Simulation summary

Calculations on Cl diffusion along the Cu(111)/N-terminated TiN(111) coincidence interface (lattices matched 4:3 by surface cells, in-plane rotation 30°, TiN lattice strained to fit by -2.4% and -2.4%) with DFT (PBEsol) (remark: the same calculation in r2SCAN missed its lab check; an idealized interface) yield a migration barrier of the pair of substitutional Cl and a vacancy on Cu sites (along [-101]) of 0.67 eV and a migration barrier of the pair of substitutional Cl and a vacancy on Cu sites (along [1-21]) of 0.67 eV.